Computed values

When Ga4P3As (space group Cmc21) is calculated with r2SCAN, the lattice parameter along the a axis is 7.763 Å, the b-axis length is 13.43 Å and the cell parameter along the c axis is 6.396 Å.
When neutral tungsten on the sulfur site (site 5 of 7) in monoclinic W3MoS7Se (space group Pm) (24 atoms per supercell) is calculated with rVV10, the theoretical largest spacing between adjacent energy levels near the Fermi level is 0.227 eV and the theoretical energy separation between the highest filled and lowest empty states is 0.000 eV.
When CeP2 (space group P21/c) is calculated with PBEsol+SOC, the theoretical electronic band gap is 0.0 eV.
We ran PBEsol on trigonal CaY2Te3 (space group P-3m1) and found that its lowest ω_opt(Γ) (< 0 if imaginary) is 80.52 cm-1.